## polar orthorhombic (Pca21) HfO2 with Mg on 3.12% of the cation sites and compensating vacancies on 1.56% of the O sites, (111) film at +1% biaxial strain, one quasi-random Hf31MgO63 cell
PBEsol results
remark: not checked against measurements
lattice constant a: 5.247 Å
lattice constant b: 5.041 Å
lattice constant c: 5.066 Å

## β-Si₃N₄, Si-site Pd (Pd_Si), net spin 2 μB at charge -2 and 1 μB at charge -3
HSE06 results
remark: such values missed their lab check
relaxation energy (charge -2, from the geometry of charge -3): 1.59 eV
relaxation energy (charge -3, from the geometry of charge -2): 0.82 eV